{"compound": "a Ge vacancy near the interface of SiO2 on Ge(001)", "system": "7.7 Å into the Ge from interface 1, at a site bonded to 4 Ge", "method": "DFT-HSE06", "remark": "one site in one model; shallow levels aren't counted", "charge state of lowest formation energy with EF at the germanium valence band edge [e]": -1, "defect charge state with the Fermi level at the Ge conduction band edge [e]": -3}